[r2SCAN+D4] WTe₂ (tungsten ditelluride) (Pnma): net magnetization = 0.0 Bohr magnetons per atom
[r2SCAN+rVV10] Ba3HfTi2O9 (Cm): net magnetization = 0.0 Bohr magnetons per atom
[r²SCAN] Ti(SO3)(SO4) (R3): net magnetization = 0.0 Bohr magnetons per atom
[r²SCAN] cubic cesium strontium bromide: net magnetization = 0.0 Bohr magnetons per atom